Calculated properties

rev-vdW-DF2 run on outward diffusion of O at the Ni/Si-terminated NiSi(010) surface, axes b < a < c, 1.7 O atoms/nm², from its most stable site 2.15 to 4.3 Å deep to that up to 2.15 Å deep (remark: not checked against measurements; metastable, as a structure with a displaced host atom lies lower; rough, as the saddle is mainly a motion of other atoms; the saddle leads to a state with a displaced host atom) finished: ZPE correction to Ea = -0.02 eV, attempt frequency ν0 (T = 300 °C) = 5.9e+12 s⁻¹